As measured, the (110) surface of Cu (Fm-3m) has a work function of 4.5 eV (single crystal, (110) face, angle-resolved photoemission).
Q: What does r²SCAN give for the (110) surface plane of fcc Cu (film 11.3 angstroms in thickness)?
A: The work function φ is 4.38 eV.

Task: estimate the PBE result for a Cl dopant on an O site (site 4 of 4) in TaNbV₂O₁₀ in P4 (1 in every 20 substituted) (remark: doubtful: the moment doesn't fit the electron count, so bands are partly filled on this k-mesh).
Answer: theoretical largest gap near E_F 1.641 eV and theoretical energy of the lowest unoccupied state relative to the highest occupied state 0.000 eV

Q: What does PBE+U give for BaSrZr₂O₆ in R3m?
A: The frequency of the highest optical mode at Γ in the computed cell is 791.5 cm-1.

Q: What does PBEsol give for the (001) surface plane of B1 PbSe (film 9.3 angstroms in thickness)?
A: The valence band maximum below the vacuum level is 4.44 eV.

Task: estimate the PBEsol result for Lu₂O₃ in R3̄c.
Answer: average electron effective mass 0.38 m₀

Q: What does r²SCAN give for the (112̄0) surface plane of Sn₂STe in R3̄m (film 8.5 angstroms in thickness)?
A: The theoretical minimum vertical band gap is 0.881 eV.

Task: estimate the PBEsol+D3(BJ) result for a Sn dopant on an Al site (site 1 of 3) in Al₃NPAs in Imm2 (1 in every 15 substituted) (remark: doubtful: it includes the strain energy of another functional's geometry).
Answer: substitution energy E_sub 1.52 eV

Task: estimate the r²SCAN result for NaLiNb₂O₆ in R3.
Answer: G_VRH 41.59 GPa, Young's modulus E in the Hill approximation 107.7 GPa, ΔH_mix relative to LiNbO₃ (R3̄) and NaNbO₃ (R3̄) 8.409 meV atom⁻¹, isotropic Poisson ratio (VRH) 0.294, isotropic aggregate V_P 5.742 km/s and aggregate shear-wave velocity V_S 3.100 km/s